Calculated properties

1. a free-standing (100) film of 6 cation layers cut from rutile (P42/mnm) TiO2, 2×2 cell, with 1 × (3 O replaced by 2 N) on each face per 54 Å² cell: r2SCAN+rVV10 (remark: not checked against measurements) effective coordination number CN_eff for cation plane 1, starting from the termination with the higher vacuum level 4.2, effective coordination number CN_eff for cation plane 2, starting from the termination with the higher vacuum level 5.2, effective coordination number CN_eff for cation plane 3, starting from the termination with the higher vacuum level 5.9, effective coordination number CN_eff for cation plane 4, starting from the termination with the higher vacuum level 5.7, effective coordination number CN_eff for cation plane 5, starting from the termination with the higher vacuum level 5.3, effective coordination number CN_eff for cation plane 6, starting from the termination with the higher vacuum level 4.2
2. Ti5Si3 (P6_3/mcm, #193), Mn5Si3 structure, under uniaxial tensile stress along [10-10]: DFT (r2SCAN) lowest zone-centre optical phonon frequency at 15% tensile strain, negative if imaginary 2.63 THz, lowest zone-centre optical phonon frequency at 17.5% tensile strain, negative if imaginary 1.21 THz
3. amorphous GaZnO_x (Ga/Zn = 2/1), O atom (neighbours Ga at 1.87 Å (which has 4 O), Ga at 1.90 Å (4 O), Ga at 1.91 Å (4 O); 2.51 Å from the defect) at an O vacancy (charge 0; the missing O was bonded to 2 Ga and 1 Zn; nearest metals Ga at 1.6 Å, Zn at 1.8 Å, Ga at 2.3 Å, Ga at 2.5 Å and Zn at 3.4 Å), smeared by 1 eV, energy axis anchored to the peak position measured for ZnO: r2SCAN with half a core hole (remark: such values missed their lab check; a learned potential made the glass) rising-edge energy at 0.25 Mb in the O K-edge absorption spectrum 533.13 eV, O K-edge absorption centroid position in the 528–548 eV window 539.03 eV, E_peak (O K-edge XAS, peak 1 of 3) 535.1 eV, O K-edge absorption peak energy (2nd of 3 peaks) 537.0 eV, position of the 3rd of 3 oxygen K-edge X-ray absorption peaks 539.1 eV
4. 2H-WS2, vacancy-Nb pair (V_{S}–Nb_{W}), 2H polytype, at the measured lattice, charge -1, atom: W with 5 S at 2.37 to 2.40 Å and 1 Nb at 3.05 Å, 2.4 Å from the defect: r2SCAN ΔSCF (remark: such values missed their lab check, which had only other elements) W 4f core-level shift relative to the perfect crystal -0.69 eV, W 4f initial-state CLS vs. defect-free bulk -0.61 eV, screening contribution to the W 4f binding-energy shift with respect to the pristine crystal -0.08 eV
5. H-terminated Si(110) (one H per surface Si atom), etch step (*Si)(*SiH)2SiH → the surface without it + SiH2(g) (SiH2 leaving, with its neighbour's H), in-plane cell area of 1.25 nm²: rev-vdW-DF2//r2SCAN+rVV10 (remark: r2SCAN+rVV10 missed its lab check on barriers; a spin crossing wasn't calculated; for the first to leave a perfect terrace; the products lie above the transition state; the saddle covers only part of the step) overall E_a (max. rise from any state to a later one, incl. desorption) 5.21 eV
6. N2O adsorbed on Ir(111) precovered with 1.9 (EtCp) per nm², 1.61 nm² cell: r2SCAN+rVV10//rev-vdW-DF2 (remark: the same calculation in rev-vdW-DF2 missed its lab check on clean surfaces) adsorption energy, with more negative values meaning stronger binding -1.05 eV
7. w-AlN, Pd substitutional on Al (Pd_{Al}), charge +1, spin 1, about C3v symmetry, nucleus: N with 3 Al at 1.93 to 1.94 Å and 1 Pd at 2.00 Å, 2.0 Å from the atom with the most spin: hybrid DFT (HSE06) smallest-magnitude principal value of the ¹⁴N hyperfine tensor 2.49 MHz, ¹⁴N HFC principal value A_ii (second largest in magnitude) 2.49 MHz, ¹⁴N hyperfine A-tensor eigenvalue with the largest absolute value -3.10 MHz, core-polarization contribution to the ¹⁴N isotropic hyperfine coupling constant 0.21 MHz
8. a free-standing (111) film of 5 cation layers cut from non-polar orthorhombic (Pbcn) HfO2, indexed on a 4.9 × 5.7 × 5.2 Å cell, at -3% biaxial strain, bare: LDA on r2SCAN+rVV10 geometries (remark: not checked against measurements; it may have no barrier to the lower form; only metastable) E_surf (mean of both faces, relative to the equally strained crystal) 1.45 J m⁻², total energy referenced to the zero-strain bulk monoclinic phase (space group P21/c) 621.7 meV per cation, absolute difference in E_vac between the top and bottom surfaces 0.67 eV
9. wurtzite BeO (P63mc), vacancy of O next to interstitial H, charge +1, atom: Be with 3 O at 1.58 Å, 1.9 Å from the defect: r2SCAN ΔSCF (remark: such values missed their lab check, which had only other elements; the H fills the vacancy; functionals differ on Be's initial-state shifts) Be 1s initial-state CLS vs. defect-free bulk 1.07 eV, screening contribution to the Be 1s binding-energy shift with respect to the pristine crystal 0.03 eV
10. V_Si near the interface in SiO2/4H-SiC model 3, with SiO2 on both polar faces, Si-terminated (0001) 4H-SiC/SiO2 interface 1, site 5.8 Å from it on the 4H-SiC side, bonded to 4 C: hybrid DFT (HSE06) (remark: one site in one model; the defect moves or rebonds away from this site; this method missed its lab check) C-13 Fermi contact hyperfine constant A_iso of the most spin-polarized atom, charge state +1 122.4 MHz
11. amorphous GaZnO_x (Ga/Zn = 1/5), O atom (of a hydroxyl; neighbours Ga at 1.84 Å (which has 4 O), Zn at 2.03 Å (4 O); H at 0.987 Å; 0.99 Å from the defect) at interstitial H (charge +1; as a hydroxyl; nearest metals Zn at 2.3 Å, Zn at 2.4 Å, Zn at 2.4 Å, Ga at 2.6 Å and Zn at 3.1 Å): r2SCAN with a full core hole (remark: such values missed their lab check; a learned potential made the glass; includes a lasting rearrangement of the glass) O K-edge absorption onset shift relative to the same atom without the defect 1.84 eV, O K-edge absorption centroid shift relative to the same atom without the defect 1.36 eV
12. B4 ZnO, Pt substitutional on Zn (Pt_{Zn}), M_tot = 1 μ_B at q = +1, M_tot = 0 μ_B at q = 0: hybrid DFT (HSE06) (remark: the spin is unsure; such values missed their lab check) emission FWHM at 0 K for hole capture in charge state 0 0.41 eV